Calculations on CeCrS3 (Pnma) (at 600 K) with r2SCAN yield an intragranular κ_lat along the a axis (grain size 100 nm) of 1.1 W/(m·K), a single-grain lattice thermal conductivity κl (b axis, 100 nm grain) of 3.2 W/(m·K) and a phonon thermal conductivity in the c direction inside one 100 nm grain of 1.3 W/(m·K).